Calculated properties

wurtzite AlN (space group P6$_3$mc), Al-site As, charge state 0, orientational average
functional: PBEsol (partly with r2SCAN force constants) + T-matrix and Boltzmann transport
remark: the same calculation in r2SCAN missed its lab check
k$_L$ (300 K, defect conc. 1e17 cm⁻³): 311 W/mK
κ$_{ph}$ (T = 300 K, n$_{def}$ = 1 × 10¹⁸ cm⁻³): 296 W/mK
κ$_{lat}$(300 K) at a defect concentration of 1×10¹⁹ cm⁻³: 230 W/mK
phonon thermal conductivity at 300 K and a defect density of 1 × 10²⁰ cm⁻³: 106 W/mK
phonon thermal conductivity at 300 K and a defect density of 1 × 10²¹ cm⁻³: 31.8 W/mK

4H-SiC (space group P6$_3$mc), C-site Ga, 4H polytype, C(h) site, q = -1, no phonon-carrier scattering, directionally averaged
functional: HSE06 (partly with r2SCAN force constants) + T-matrix and Boltzmann transport
remark: the same calculation in r2SCAN missed its lab check on dopants that give free carriers; the defect's scattering is probably a little low
k$_L$ (300 K, defect conc. 1e17 cm⁻³): 468 W/mK
κ$_{ph}$ (T = 300 K, n$_{def}$ = 1 × 10¹⁸ cm⁻³): 440 W/mK
κ$_{lat}$(300 K) at a defect concentration of 1×10¹⁹ cm⁻³: 340 W/mK
phonon thermal conductivity at 300 K and a defect density of 1 × 10²⁰ cm⁻³: 181 W/mK

C (space group Fd$\bar{3}$m), N at a substitutional site, charge 0, 1 unpaired e⁻, defect conc. 1E20/cm³
functional: r2SCAN + T-matrix and Boltzmann transport
remark: this method missed its lab check; leaves out scattering by the defect's spin or reorientation
phonon thermal conductivity at 300 K with the defect's mass mismatch but unchanged force constants: 2230 W/mK
lattice thermal conductivity κ$_L$ at 300 K including only the force-constant perturbation of the defect: 1150 W/mK

zinc-blende AlAs, As-site B, charge -2, defect conc. 1E20 cm-3, w/o free-carrier scattering
functional: HSE06 (partly with r2SCAN force constants) + T-matrix and Boltzmann transport
remark: the same calculation in r2SCAN missed its lab check on dopants that give free carriers; the defect's scattering is probably a little low
lattice thermal conductivity κ$_L$ at 300 K including only the force-constant perturbation of the defect: 68.1 W/mK

alpha-Al$_2$O$_3$ (space group R$\bar{3}$c), Li interstitial, defects of charge +1 at 1×10²⁰ cm⁻³, no scattering by free electrons or holes, mean over crystal directions
functional: HSE06 (partly with r2SCAN force constants) + T-matrix and Boltzmann transport
remark: the same calculation in r2SCAN missed its lab check on dopants that give free carriers; the defect's scattering is probably a little low
lattice thermal conductivity at 300 K with defect scattering from force-constant changes only (defect mass neglected): 34.6 W/mK

zinc-blende AlP (space group F-43m), interstitial Cu, charge +1, no free-carrier scattering, 1e20 defects/cm³
functional: r2SCAN + T-matrix and Boltzmann transport
remark: this method missed its lab check on dopants that give free carriers; the defect's scattering is probably a little low
LTC at 300 K with a 20 nm boundary MFP: 11.2 W/mK
LTC at 300 K with a 100 nm boundary MFP: 22.0 W/mK
LTC at 300 K with a 1000 nm boundary MFP: 34.1 W/mK

rock-salt MgO, V_O, charge state q = 0
functional: HSE06 (partly with r2SCAN force constants) + T-matrix and Boltzmann transport
remark: the same calculation in r2SCAN missed its lab check; the change in the bonds probably reaches beyond the atoms calculated; a lower structure may have been missed; this charge state may not be the stable one
k$_L$ (300 K, defect conc. 1e17 cm⁻³): 54.9 W/mK
κ$_{ph}$ (T = 300 K, n$_{def}$ = 1 × 10¹⁸ cm⁻³): 54.8 W/mK
κ$_{lat}$(300 K) at a defect concentration of 1×10¹⁹ cm⁻³: 54.4 W/mK
phonon thermal conductivity at 300 K and a defect density of 1 × 10²⁰ cm⁻³: 50.9 W/mK
phonon thermal conductivity at 300 K and a defect density of 1 × 10²¹ cm⁻³: 35.4 W/mK

diamond cubic Si (space group Fd$\bar{3}$m), Re at a substitutional site, charge -1, defect conc. 1E20 cm-3, w/o free-carrier scattering
functional: PBEsol (partly with r2SCAN force constants) + T-matrix and Boltzmann transport
remark: the same calculation in r2SCAN missed its lab check on dopants that give free carriers; from a small supercell, whose images affect the defect strongly
LTC at 300 K with a 20 nm boundary MFP: 11.4 W/mK
LTC at 300 K with a 100 nm boundary MFP: 20.3 W/mK
LTC at 300 K with a 1000 nm boundary MFP: 28.7 W/mK

bixbyite In$_2$O$_3$, F interstitial, charge state -1, free-carrier scattering neglected
functional: r2SCAN + T-matrix and Boltzmann transport
remark: this method missed its lab check on dopants that give free carriers; the defect's scattering is probably a little low
k$_L$ (300 K, defect conc. 1e17 cm⁻³): 13.4 W/mK
κ$_{ph}$ (T = 300 K, n$_{def}$ = 1 × 10¹⁸ cm⁻³): 13.4 W/mK
κ$_{lat}$(300 K) at a defect concentration of 1×10¹⁹ cm⁻³: 13.3 W/mK
phonon thermal conductivity at 300 K and a defect density of 1 × 10²⁰ cm⁻³: 12.6 W/mK
phonon thermal conductivity at 300 K and a defect density of 1 × 10²¹ cm⁻³: 9.02 W/mK

alpha-Ga$_2$O$_3$ (space group R$\bar{3}$c), directionally averaged
functional: r2SCAN + Boltzmann transport (3- and 4-phonon and isotope scattering)
remark: not checked against measurements
LTC at 300 K with a 20 nm boundary MFP: 5.99 W/mK
LTC at 300 K with a 100 nm boundary MFP: 9.34 W/mK
LTC at 300 K with a 1000 nm boundary MFP: 13.8 W/mK

wurtzite ZnO (space group P6$_3$mc), O-site N, q = -1, without phonon-carrier scattering, orientational average
functional: HSE06 (partly with r2SCAN force constants) + T-matrix and Boltzmann transport
remark: the same calculation in r2SCAN missed its lab check on dopants that give free carriers; the defect's scattering is probably a little low
k$_L$ (300 K, defect conc. 1e17 cm⁻³): 54.1 W/mK
κ$_{ph}$ (T = 300 K, n$_{def}$ = 1 × 10¹⁸ cm⁻³): 54.1 W/mK
κ$_{lat}$(300 K) at a defect concentration of 1×10¹⁹ cm⁻³: 53.8 W/mK
phonon thermal conductivity at 300 K and a defect density of 1 × 10²⁰ cm⁻³: 51.1 W/mK
phonon thermal conductivity at 300 K and a defect density of 1 × 10²¹ cm⁻³: 37.4 W/mK

zinc-blende BP, B-site Si, charge state +1, free-carrier scattering neglected
functional: r2SCAN + T-matrix and Boltzmann transport
remark: this method missed its lab check on dopants that give free carriers
k$_L$ (300 K, defect conc. 1e17 cm⁻³): 472 W/mK
κ$_{ph}$ (T = 300 K, n$_{def}$ = 1 × 10¹⁸ cm⁻³): 467 W/mK
κ$_{lat}$(300 K) at a defect concentration of 1×10¹⁹ cm⁻³: 425 W/mK
phonon thermal conductivity at 300 K and a defect density of 1 × 10²⁰ cm⁻³: 292 W/mK
phonon thermal conductivity at 300 K and a defect density of 1 × 10²¹ cm⁻³: 135 W/mK

ZnInGaO4 (space group R3m), B on Ga's site, ordered model, neutral, 1e20 defects/cm³
functional: PBEsol (partly with r2SCAN force constants) + T-matrix and Boltzmann transport
remark: the same calculation in r2SCAN missed its lab check; the real, disordered material conducts heat much less well
lattice thermal conductivity perpendicular to the c axis at 300 K: 20.7 W/mK
κ$_{ph}$(300 K) along c: 16.7 W/mK

zinc-blende GeSi (space group F-43m), Ca on Ge's site, ordered model, charge -2, Ca relaxed off the site, no free-carrier scattering, 1e20 defects/cm³
functional: HSE06 (partly with r2SCAN force constants) + T-matrix and Boltzmann transport
remark: the same calculation in r2SCAN missed its lab check on dopants that give free carriers; from a small supercell, whose images affect the defect strongly; the real, disordered material conducts heat much less well
LTC at 300 K with a 20 nm boundary MFP: 6.36 W/mK
LTC at 300 K with a 100 nm boundary MFP: 10.8 W/mK
LTC at 300 K with a 1000 nm boundary MFP: 17.0 W/mK

wurtzite GaN (space group P6$_3$mc), Mg interstitial, defects of charge +2 at 1×10²⁰ cm⁻³, no scattering by free electrons or holes, mean over crystal directions
functional: HSE06 (partly with r2SCAN force constants) + T-matrix and Boltzmann transport
remark: the same calculation in r2SCAN missed its lab check on dopants that give free carriers; the defect's scattering is probably a little low
LTC at 300 K with a 20 nm boundary MFP: 14.3 W/mK
LTC at 300 K with a 100 nm boundary MFP: 28.8 W/mK
LTC at 300 K with a 1000 nm boundary MFP: 60.4 W/mK

alpha-BeO, O-site P, neutral defect, S = 1/2, concentration 1 × 10²⁰ cm⁻³, directionally averaged
functional: HSE06 (partly with r2SCAN force constants) + T-matrix and Boltzmann transport
remark: the same calculation in r2SCAN missed its lab check; leaves out scattering by the defect's spin or reorientation; the change in the bonds probably reaches beyond the atoms calculated; from a small supercell, whose images affect the defect strongly
LTC at 300 K with a 20 nm boundary MFP: 40.4 W/mK
LTC at 300 K with a 100 nm boundary MFP: 78.7 W/mK
LTC at 300 K with a 1000 nm boundary MFP: 117 W/mK

monoclinic HfO$_2$ (space group P2$_1$/c), V_O, neutral defects on four-coordinate oxygen sites, 1 × 10^20 per cm³, orientationally averaged
functional: PBEsol (partly with r2SCAN force constants) + T-matrix and Boltzmann transport
remark: the same calculation in r2SCAN missed its lab check; the host's anharmonic force constants fit less well than usual; a lower structure may have been missed; this charge state may not be the stable one
LTC at 300 K with a 20 nm boundary MFP: 5.13 W/mK
LTC at 300 K with a 100 nm boundary MFP: 8.00 W/mK
LTC at 300 K with a 1000 nm boundary MFP: 11.1 W/mK

zinc-blende GaAs, Ga-site Sc, charge state q = 0
functional: HSE06 (partly with r2SCAN force constants) + T-matrix and Boltzmann transport
remark: the same calculation in r2SCAN missed its lab check; from a small supercell, whose images affect the defect strongly
k$_L$ (300 K, defect conc. 1e17 cm⁻³): 46.1 W/mK
κ$_{ph}$ (T = 300 K, n$_{def}$ = 1 × 10¹⁸ cm⁻³): 45.6 W/mK
κ$_{lat}$(300 K) at a defect concentration of 1×10¹⁹ cm⁻³: 41.7 W/mK
phonon thermal conductivity at 300 K and a defect density of 1 × 10²⁰ cm⁻³: 27.6 W/mK
phonon thermal conductivity at 300 K and a defect density of 1 × 10²¹ cm⁻³: 12.2 W/mK

β-Si$_3$N$_4$, N-site As, site N 6h, q=+2, As off-site (interstitial + vacancy type), no ph-e scattering, N$_{def}$ = 1e20 cm^-3, directional avg.
functional: HSE06 (partly with r2SCAN force constants) + T-matrix and Boltzmann transport
remark: the same calculation in r2SCAN missed its lab check on dopants that give free carriers; this method makes the pure crystal's conductivity far too high
phonon thermal conductivity at 300 K with the defect's mass mismatch but unchanged force constants: 99.7 W/mK

cubic BAs (space group F$\bar{4}$3m), B-site Y, neutral, Y relaxed off-center, resembling a vacancy-interstitial pair
functional: HSE06 (partly with r2SCAN force constants) + T-matrix and Boltzmann transport
remark: the same calculation in r2SCAN missed its lab check; rough, as it's largely extrapolated to long waves; from a small supercell, whose images affect the defect strongly
phonon thermal conductivity at 300 K and a defect density of 1 × 10²¹ cm⁻³: 32.7 W/mK

zinc-blende GaP (space group F$\bar{4}$3m), F interstitial, charge -1, defect conc. 1E20 cm-3, w/o free-carrier scattering
functional: PBEsol (partly with r2SCAN force constants) + T-matrix and Boltzmann transport
remark: the same calculation in r2SCAN missed its lab check on dopants that give free carriers; the defect's scattering is probably a little low
lattice thermal conductivity at 300 K with defect scattering from force-constant changes only (defect mass neglected): 48.7 W/mK

zinc-blende InP (space group F$\bar{4}$3m), In-site Nb, charge +2, defect conc. 1E20 cm-3, w/o free-carrier scattering
functional: PBEsol (partly with r2SCAN force constants) + T-matrix and Boltzmann transport
remark: the same calculation in r2SCAN missed its lab check on dopants that give free carriers; the defect's scattering is probably a little low; from a small supercell, whose images affect the defect strongly
LTC at 300 K with a 20 nm boundary MFP: 3.20 W/mK
LTC at 300 K with a 100 nm boundary MFP: 6.41 W/mK
LTC at 300 K with a 1000 nm boundary MFP: 11.9 W/mK

diamond-cubic Ge, Si interstitial, neutral charge state, defect density 1×10²⁰ cm⁻³
functional: r2SCAN + T-matrix and Boltzmann transport
remark: this method missed its lab check
lattice thermal conductivity at 300 K with defect scattering from force-constant changes only (defect mass neglected): 30.2 W/mK

AlSb (space group F$\bar{4}$3m), Sb-site B, charge state -2, free-carrier scattering neglected
functional: PBEsol (partly with r2SCAN force constants) + T-matrix and Boltzmann transport
remark: the same calculation in r2SCAN missed its lab check on dopants that give free carriers; the defect's scattering is probably a little low
k$_L$ (300 K, defect conc. 1e17 cm⁻³): 40.7 W/mK
κ$_{ph}$ (T = 300 K, n$_{def}$ = 1 × 10¹⁸ cm⁻³): 40.1 W/mK
κ$_{lat}$(300 K) at a defect concentration of 1×10¹⁹ cm⁻³: 35.7 W/mK
phonon thermal conductivity at 300 K and a defect density of 1 × 10²⁰ cm⁻³: 21.8 W/mK
phonon thermal conductivity at 300 K and a defect density of 1 × 10²¹ cm⁻³: 8.49 W/mK